At the r²SCAN level, monoclinic In2Al6As6BiSb [Cm] (shear strain of +4.5% between the [100] and [010] directions) shows a calculated Eg (direct) of 0.421 eV.
At the HSE06 level, trigonal Cu7Ni2 [P-31m] shows an electronic density of states near the Fermi level (within about 0.2 eV) of 0.331 states/eV per atom.
At the HISS level, tetragonal Al7Ni3Pt2Rh2 [P4/mmm] shows a mean atomic volume of 12.8 A^3/atom.
According to HSE06, triclinic SrAs2Se3S [P1] (P1-ordered, unlike-pair fraction 54%) has a mean atomic volume of 29.2 A^3/atom.
At the r²SCAN level, tetragonal Li2MgSiTe4 [I-42m] shows a conduction-band effective mass of 0.40 m_0.
At the HSE06+D3(BJ) level, monoclinic ordered Zr0.5Ti0.5Te2 [P2/m] (ε_biax = +2.4% in the (100) plane, all other strains zero) shows a calculated bandgap energy of 0.00 eV.
At the HSE06 level, tetragonal Ni3Pd2PtCo4 [P4mm] (remark: doubtful: the run may have ended in a false, metastable or unconverged electronic or spin state) shows a net spin moment of 1.11 μB per atom.
According to r²SCAN, rhombohedral InHfSe2 [R-3m] has a unit-cell edge length a of 3.678 Å, a unit cell dimension c of 28.36 Å, a crystal density of 6.766 g/cm^3 and an average nearest-neighbor distance of 2.775 Å.
At the rMS-RPBEl level, monoclinic TaMo3Se4Te4 [Pm] shows an electronic density of states near the Fermi level (within about 0.4 eV) of 0.379 states/eV per atom.
According to r²SCAN+rVV10, monoclinic ordered In2S0.5Se0.5Te2 [Cm] has an electronic density of states near the Fermi level (within about 0.2 eV) of 0.138 states/eV per atom.
At the HSE06 level, monoclinic WMg2N3 [C2/c] shows a mean atomic volume of 11.7 A^3/atom.
According to RPA@PBEsol, orthorhombic Cu2Mn [Immm] (remark: doubtful: it includes the strain energy of another functional's geometry) has an enthalpy of formation of 0.02 eV per atom.